DFT results

SG4 gives rhombohedral Pd1 Y1 Zn4 (space group R3m) a formation energy from the elements of -0.39 eV atom⁻¹. r²SCAN+SOC gives Co2RhAl (space group P4/mmm) a magnetization M of 0.96 μB/atom. DFT-PBEsol predicts that tetragonal Ag2 Ge1 Si1 Sr1 (space group I4mm) has a lowest ω_opt(Γ) (< 0 if imaginary) of 75.58 cm⁻¹, a phonon-limited in-plane resistivity ρ_ab at 300 K of 14.05 micro-ohm cm, a ρ_c (phonon-limited, 300 K) of 8.773 micro-ohm cm, an electron-phonon mass enhancement parameter λ of 0.316 and an electron mean free path at 300 K of 13.17 nm. DFT-PBEsol gives cubic Ge1 Ni1 Si1 (space group F-43m) a V/N of 14.2 Å3/atom.